Calculated properties

We ran r2SCAN on Hf3N2 (R-3c) and found that its DOS within ~0.2 eV of EF is 0.353 states/eV per atom. When VMo2Si2 (P4/mbm) ((001)-plane biaxial strain: +2.4%, cell clamped out of plane) is calculated with LAK, the DOS within ~0.2 eV of EF is 0.706 states/eV per atom. When NiTi4Hf2Sb (Pm) (under biaxial strain of +0.8% in the (100) plane) is calculated with PBEsol, the DOS within ~0.2 eV of EF is 0.982 states/eV per atom, the strain energy Es is 1.710 meV/atom and the mean biaxial stress (tension positive) is 1.933 GPa. We ran HSEsol on Co2Fe7 (P-3m1) and found that its DOS within ~0.2 eV of EF is 0.258 states/eV per atom, its spin polarization ratio near the Fermi energy is -32.33 % and its largest single-site spin moment (m_max) is 2.907 Bohr magnetons. When Ca (I4/mmm) is calculated with r2SCAN+rVV10, the DOS within ~0.2 eV of EF is 1.357 states/eV per atom, the Fermi velocity averaged over the Fermi surface is 4.065 10⁵ m/s, the C11 is 17.28 GPa, the C12 is 23.98 GPa, the C13 is 14.79 GPa and the C33 is 18.21 GPa. When Pt5Ir (C2/m) (P = 16 GPa) is calculated with HSE06, the DOS within ~0.2 eV of EF is 0.976 states/eV per atom. We ran r2SCAN on NbS (P-6m2) ((10-10)-plane biaxial strain: +2%, cell clamped out of plane) and found that its DOS within ~0.2 eV of EF is 0.644 states/eV per atom, its Fermi velocity averaged over the Fermi surface is 5.541 10⁵ m/s, its strain energy Es is 17.40 meV/atom and its mean biaxial stress (tension positive) is 8.420 GPa. When NaLa2Se3 (P-3m1) is calculated with BLYP, the DOS within ~0.2 eV of EF is 0.401 states/eV per atom. We ran r2SCAN+rVV10 on Cu7V (Fm-3m) and found that its DOS within ~0.2 eV of EF is 0.436 states/eV per atom, its spin polarization ratio near the Fermi energy is -2.47 % and its largest single-site spin moment (m_max) is 2.254 Bohr magnetons. We ran SCAN on Fe3Mn (R-3m) (+2.4% uniaxial strain parallel to [0001]) (remark: doubtful: the run may have ended in a false, metastable or unconverged electronic or spin state) and found that its DOS within ~0.2 eV of EF is 0.632 states/eV per atom, its Fermi velocity averaged over the Fermi surface is 3.913 10⁵ m/s, its spin polarization ratio near the Fermi energy is 20.39 % and its largest single-site spin moment (m_max) is 2.410 Bohr magnetons. When InCoMn2 (F-43m) is calculated with PBEsol (remark: doubtful), the DOS within ~0.2 eV of EF is 0.553 states/eV per atom, the Fermi velocity averaged over the Fermi surface is 1.745 10⁵ m/s, the spin polarization ratio near the Fermi energy is 18.48 %, the largest single-site spin moment (m_max) is 3.081 Bohr magnetons, the magnetocrystalline anisotropy energy E_MCA (positive favors an easy axis) is 0.000 meV/atom and the magnetocrystalline anisotropy constant K (K > 0 for an easy axis) is 0.000 MJ/m³. We ran HSE06 on AlCd3Pt4 (I4/mmm) and found that its DOS within ~0.2 eV of EF is 0.199 states/eV per atom, its Hill-averaged shear modulus GH is 58.15 GPa, its modulus of elasticity (Hill average) is 155.9 GPa, its C11 is 214.5 GPa, its C12 is 134.1 GPa and its C13 is 137.0 GPa. When Ge2Ga2Te5 (P-3m1) (under biaxial strain of +1% in the (0001) plane) is calculated with r2SCAN+rVV10, the DOS within ~0.2 eV of EF is 0.318 states/eV per atom and the mean biaxial stress (tension positive) is 0.900 GPa. When TlHf2C MAX phase (-1.5% uniaxial strain parallel to [0001]) is calculated with HSE12s, the DOS within ~0.2 eV of EF is 0.183 states/eV per atom. We ran HSE06 on Al2PtTa4Nb (Pm) (remark: doubtful) and found that its DOS within ~0.2 eV of EF is 0.393 states/eV per atom. When Pt3TcO6 (Cmmm) (under biaxial strain of -3% in the (010) plane) is calculated with AM05 (remark: doubtful: the result may owe much to the strain of another method's geometry), the DOS within ~0.2 eV of EF is 0.481 states/eV per atom. We ran WC on hcp Lu and found that its DOS within ~0.2 eV of EF is 1.728 states/eV per atom and its Fermi velocity averaged over the Fermi surface is 2.907 10⁵ m/s. We ran LDA on Ti6CSe2 (C2/m) and found that its DOS within ~0.2 eV of EF is 0.697 states/eV per atom. We ran PBEsol on ordered Hf0.5Ti1.5CN (Pmmm) (under biaxial strain of +0.5% in the (001) plane) and found that its DOS within ~0.2 eV of EF is 0.292 states/eV per atom, its strain energy Es is 0.934 meV/atom and its mean biaxial stress (tension positive) is 2.975 GPa. When TiSi2-type TiGe2 (under biaxial strain of +1% in the (010) plane) is calculated with WC, the DOS within ~0.2 eV of EF is 0.380 states/eV per atom. We ran r2SCAN on Ag2O (R-3m) (under biaxial strain of +3.6% in the (0001) plane) and found that its DOS within ~0.2 eV of EF is 0.599 states/eV per atom, its strain energy Es is 6.874 meV/atom and its mean biaxial stress (tension positive) is 2.110 GPa. When PbHgCu2S2Se2 (Fmm2) is calculated with LAK, the DOS within ~0.2 eV of EF is 0.238 states/eV per atom. When In2AuPd (P-3m1) is calculated with HSE12s, the DOS within ~0.2 eV of EF is 0.365 states/eV per atom and the Fermi velocity averaged over the Fermi surface is 10.75 10⁵ m/s. When Al2Ni3PdTi2 (P3m1) is calculated with PBEsol (remark: doubtful: the average over energy may be far from the value at the Fermi level itself, and can even change the other way), the DOS within ~0.2 eV of EF is 0.714 states/eV per atom.